{"compound": "amorphous InGaZnO₄ (a-InGaZnO₄)", "system": "Ga atom (bonded to 5 O; to 6 O without the defect; 2.25 Å from the defect) at an O vacancy holding one H (charge +1; as H on metal; the missing O was bonded to 2 In, 1 Ga and 1 Zn; nearest metals In at 2.0 Å, Zn at 2.1 Å, Ga at 2.2 Å, In at 2.8 Å and Zn at 3.2 Å)", "method": "HSE06 on r2SCAN geometries", "remark": "such values missed their lab check; a learned potential made the glass", "quadrupole interaction constant C_Q of the ⁷¹Ga nucleus [MHz]": 20.0}
{"compound": "amorphous InGaZnO_x (In/Ga/Zn molar ratio 1/1/2)", "system": "Ga atom (bonded to 4 O; 3.76 Å from the defect) at an O vacancy holding one H (charge +1; as H on metal; the missing O was bonded to 1 In, 1 Ga and 2 Zn; nearest metals Zn at 1.9 Å, Zn at 1.9 Å, In at 2.3 Å, Ga at 2.9 Å and Ga at 3.6 Å)", "method": "HSE06 on r2SCAN geometries", "remark": "such values missed their lab check; a learned potential made the glass", "quadrupole interaction constant C_Q of the ⁷¹Ga nucleus [MHz]": -12.5}
{"compound": "amorphous Ga2O3", "system": "Ga atom (bonded to 5 O; 3.06 Å from the defect) at interstitial H (charge -1; as a hydroxyl; nearest metals Ga at 2.4 Å, Ga at 2.7 Å, Ga at 2.8 Å, Ga at 2.9 Å and Ga at 3.1 Å)", "method": "LAK on r2SCAN geometries", "remark": "such values missed their lab check; a learned potential made the glass; metals trap two of the electrons, and in HSE06 such forms are almost never as stable as charge +1", "quadrupole interaction constant C_Q of the ⁷¹Ga nucleus [MHz]": 11.1}
{"compound": "amorphous InGaZnO_x (In/Ga/Zn molar ratio 1/3/2)", "system": "Ga atom (bonded to 5 O and 1 H; to 4 O without the defect; 1.55 Å from the defect) at an O vacancy holding one H (charge -1; as H on metal; the missing O was bonded to 1 In, 1 Ga and 2 Zn; nearest metals Ga at 1.5 Å, Zn at 1.9 Å, Zn at 2.6 Å, In at 2.7 Å and Ga at 3.6 Å)", "method": "HSE06 on r2SCAN geometries", "remark": "such values missed their lab check; a learned potential made the glass; it may ionize in a larger cell; metals trap two of the electrons, and in HSE06 such forms are almost never as stable as charge +1", "quadrupole interaction constant C_Q of the ⁷¹Ga nucleus [MHz]": 7.3}
{"compound": "amorphous InGaZnO_x (In/Ga/Zn molar ratio 2/1/1)", "system": "Ga atom (neighbours O at 1.82, 1.88 and 1.88 Å; H at 1.64 Å; nearest metal Zn at 3.06 Å; 1.64 Å from the defect) at an O vacancy holding one H (charge +1; as H on metal; the missing O was bonded to 1 In, 1 Ga and 1 Zn; nearest metals Ga at 1.7 Å, Zn at 2.1 Å, In at 2.1 Å, In at 3.6 Å and In at 3.8 Å)", "method": "LAK on r2SCAN geometries", "remark": "such values missed their lab check; a learned potential made the glass", "quadrupole interaction constant C_Q of the ⁷¹Ga nucleus [MHz]": -12.5, "ηQ": 0.44}
{"compound": "amorphous Ga-Zn oxide (Ga:Zn = 1:1)", "system": "Ga atom (bonded to 5 O at 1.86 to 1.97 Å), defect-free, quenched sample 1", "method": "r2SCAN", "remark": "such values missed their lab check; a learned potential made the glass", "quadrupole interaction constant C_Q of the ⁷¹Ga nucleus [MHz]": 13.4, "ηQ": 0.49}
{"compound": "amorphous InGaZnO_x (In/Ga/Zn molar ratio 1/1/4)", "system": "Ga atom (with a share of the trapped electrons; neighbours O at 1.83, 1.90 and 1.95 Å; nearest metal Zn at 2.44 Å; 2.75 Å from the defect) at an O vacancy holding one H (charge -1; as H on metal; the missing O was bonded to 2 Ga and 1 Zn; nearest metals Ga at 1.8 Å, Zn at 1.9 Å, Ga at 2.7 Å, Ga at 3.1 Å and Ga at 3.4 Å)", "method": "r2SCAN", "remark": "such values missed their lab check; a learned potential made the glass; it may ionize in a larger cell; metals trap two of the electrons, and in HSE06 such forms are almost never as stable as charge +1", "quadrupole interaction constant C_Q of the ⁷¹Ga nucleus [MHz]": -18.1, "ηQ": 0.55}
{"compound": "amorphous InGaZnO_x (In/Ga/Zn molar ratio 1/3/6)", "system": "Ga atom (bonded to 4 O; 3.62 Å from the defect) at an O vacancy holding one H (charge +1; as H on metal; the missing O was bonded to 2 Ga and 2 Zn; nearest metals Ga at 1.8 Å, Ga at 2.3 Å, Zn at 2.3 Å, Zn at 2.5 Å and Zn at 3.2 Å)", "method": "HSE06 on r2SCAN geometries", "remark": "such values missed their lab check; a learned potential made the glass", "quadrupole interaction constant C_Q of the ⁷¹Ga nucleus [MHz]": -16.3}
{"compound": "amorphous InGaZnO_x (In/Ga/Zn molar ratio 1/2/1)", "system": "Ga atom (bonded to 4 O at 1.83 to 1.85 Å), quenched sample no. 1, free of defects", "method": "r2SCAN with semicore states", "remark": "such values missed their lab check; a learned potential made the glass", "quadrupole interaction constant C_Q of the ⁷¹Ga nucleus [MHz]": 11.9}
{"compound": "amorphous InGaZnO_x (In/Ga/Zn molar ratio 10/1/1)", "system": "Ga atom (bonded to 4 O at 1.83 to 1.88 Å), quenched sample no. 4, free of defects", "method": "HSE06 on r2SCAN geometries", "remark": "such values missed their lab check; a learned potential made the glass", "quadrupole interaction constant C_Q of the ⁷¹Ga nucleus [MHz]": -10.1}
{"compound": "amorphous InGaZnO_x (In/Ga/Zn molar ratio 2/3/1)", "system": "Ga atom (bonded to 4 O; 3.04 Å from the defect) at interstitial H (charge -1; as H on metal; nearest metals Ga at 1.8 Å, In at 2.0 Å, Ga at 2.8 Å, Ga at 3.0 Å and Ga at 3.2 Å)", "method": "r2SCAN", "remark": "such values missed their lab check; a learned potential made the glass; usually not the lowest form at this charge", "quadrupole interaction constant C_Q of the ⁷¹Ga nucleus [MHz]": -13.7, "ηQ": 0.38}
{"compound": "amorphous In-Ga mixed oxide with a molar In-to-Ga ratio of 3:1", "system": "Ga atom (bonded to 4 O at 1.82 to 1.93 Å), quenched sample no. 3, free of defects", "method": "r2SCAN", "remark": "such values missed their lab check; a learned potential made the glass; the sign means little, as η is near 1", "quadrupole interaction constant C_Q of the ⁷¹Ga nucleus [MHz]": 17.0, "ηQ": 0.92}
{"compound": "amorphous InGaZnO_x (In/Ga/Zn molar ratio 3/2/1)", "system": "Ga atom (bonded to 4 O; 2.73 Å from the defect) at an O vacancy holding one H (charge +1; as H on metal; the missing O was bonded to 3 In and 1 Ga; nearest metals In at 1.9 Å, In at 2.2 Å, In at 2.6 Å, Ga at 2.7 Å and In at 3.8 Å)", "method": "HSE06 on r2SCAN geometries", "remark": "such values missed their lab check; a learned potential made the glass; the sign means little, as η is near 1", "quadrupole interaction constant C_Q of the ⁷¹Ga nucleus [MHz]": -26.1}
{"compound": "amorphous Ga-Zn mixed oxide with a molar Ga-to-Zn ratio of 5:1", "system": "Ga atom (bonded to 4 O at 1.85 to 1.97 Å) (the lower in coupling of 2 such), quenched sample no. 2, free of defects", "method": "r2SCAN with semicore states", "remark": "such values missed their lab check; a learned potential made the glass", "quadrupole interaction constant C_Q of the ⁷¹Ga nucleus [MHz]": -25.9}
{"compound": "amorphous In-Ga mixed oxide with a molar In-to-Ga ratio of 1:1", "system": "Ga atom (bonded to 5 O; 3.74 Å from the defect) at an O vacancy holding one H (charge -1; as H on metal; the missing O was bonded to 3 In and 1 Ga; nearest metals Ga at 1.7 Å, In at 1.8 Å, In at 2.5 Å, Ga at 3.6 Å and Ga at 3.7 Å)", "method": "HSE06 on r2SCAN geometries", "remark": "such values missed their lab check; a learned potential made the glass; metals trap two of the electrons, and in HSE06 such forms are almost never as stable as charge +1", "quadrupole interaction constant C_Q of the ⁷¹Ga nucleus [MHz]": 13.2}
{"compound": "amorphous InGaZnO_x (In/Ga/Zn molar ratio 5/1/6)", "system": "Ga atom (bonded to 4 O; 3.98 Å from the defect) at an O vacancy holding two H (charge +2; as one H on metal and a hydroxyl; the missing O was bonded to 2 In and 1 Ga; nearest metals Ga at 1.7 Å, In at 2.1 Å, Zn at 3.2 Å, In at 3.3 Å and Zn at 3.4 Å)", "method": "r2SCAN", "remark": "such values missed their lab check; a learned potential made the glass", "quadrupole interaction constant C_Q of the ⁷¹Ga nucleus [MHz]": -12.7, "ηQ": 0.70}
{"compound": "amorphous InGaZnO_x (In/Ga/Zn molar ratio 1/4/1)", "system": "Ga atom (bonded to 5 O; 3.57 Å from the defect) at an O vacancy (charge 0; the missing O was bonded to 3 Ga; nearest metals Ga at 1.6 Å, Ga at 1.7 Å, Ga at 2.4 Å, Ga at 2.8 Å and Ga at 3.2 Å)", "method": "LAK on r2SCAN geometries", "remark": "such values missed their lab check; a learned potential made the glass", "quadrupole interaction constant C_Q of the ⁷¹Ga nucleus [MHz]": 8.3}
{"compound": "amorphous InGaZnO_x (In/Ga/Zn molar ratio 2/2/1)", "system": "Ga atom (bonded to 5 O at 1.89 to 2.00 Å), quenched sample no. 4, free of defects", "method": "HSE06 on r2SCAN geometries", "remark": "such values missed their lab check; a learned potential made the glass", "quadrupole interaction constant C_Q of the ⁷¹Ga nucleus [MHz]": 22.4}
{"compound": "amorphous InGaZnO_x (In/Ga/Zn molar ratio 4/1/1)", "system": "Ga atom (bonded to 4 O; 3.10 Å from the defect) at interstitial H (charge +1; as a hydroxyl; nearest metals In at 2.5 Å, In at 2.6 Å, In at 2.8 Å, Ga at 3.1 Å and In at 3.1 Å)", "method": "HSE06 on r2SCAN geometries", "remark": "such values missed their lab check; a learned potential made the glass", "quadrupole interaction constant C_Q of the ⁷¹Ga nucleus [MHz]": 15.9}
{"compound": "amorphous InGaZnO_x (In/Ga/Zn molar ratio 4/2/3)", "system": "Ga atom (bonded to 5 O; 3.36 Å from the defect) at an O vacancy holding one H (charge -1; as H on metal; the missing O was bonded to 3 In and 1 Zn; nearest metals In at 2.2 Å, In at 2.2 Å, Zn at 2.3 Å, In at 2.3 Å and Ga at 3.2 Å)", "method": "HSE06 on r2SCAN geometries", "remark": "such values missed their lab check; a learned potential made the glass; it may ionize in a larger cell; metals trap two of the electrons, and in HSE06 such forms are almost never as stable as charge +1", "quadrupole interaction constant C_Q of the ⁷¹Ga nucleus [MHz]": 11.7}
{"compound": "amorphous In-Ga-Zn oxide (In:Ga:Zn = 3:1:2)", "system": "Ga atom (bonded to 4 O; 2.50 Å from the defect) at interstitial H (charge -1; as a hydroxyl; nearest metals Ga at 2.5 Å, In at 2.8 Å, Zn at 2.8 Å, Zn at 3.2 Å and Ga at 3.3 Å)", "method": "LAK on r2SCAN geometries", "remark": "such values missed their lab check; a learned potential made the glass; it may ionize in a larger cell; metals trap two of the electrons, and in HSE06 such forms are almost never as stable as charge +1", "quadrupole interaction constant C_Q of the ⁷¹Ga nucleus [MHz]": 25.3}
{"compound": "amorphous In-Ga mixed oxide with a molar In-to-Ga ratio of 2:1", "system": "Ga atom (bonded to 4 O; 1.91 Å from the defect) at an O vacancy holding one H (charge +1; as H on metal; the missing O was bonded to 2 In and 1 Ga; nearest metals Ga at 1.9 Å, In at 2.0 Å, In at 2.1 Å, Ga at 3.4 Å and In at 3.6 Å)", "method": "HSE06 on r2SCAN geometries", "remark": "such values missed their lab check; a learned potential made the glass", "quadrupole interaction constant C_Q of the ⁷¹Ga nucleus [MHz]": 24.2}